Simulation summary

[r2SCAN+D3(BJ)] GaScCl6 (No. 5): harmonic mean of the directional hole effective masses = 1.662 m_0, median of the optical transition energies = 9.195 eV
[SCAN] PbCd2S3 (No. 164): harmonic mean of the directional hole effective masses = 0.536 m_0
[rev-vdW-DF2] Sc2S2Te (Immm): harmonic mean of the directional hole effective masses = 0.260 m_0, VRH shear modulus G = 33.08 GPa, Hill Young's modulus E_H = 82.31 GPa, Poisson's ratio (Voigt–Reuss–Hill average) = 0.244, polycrystalline longitudinal elastic wave velocity v_l = 5.074 km s⁻¹
[LDA] C6H10S2 (No. 14): harmonic mean of the directional hole effective masses = 1.450 m_0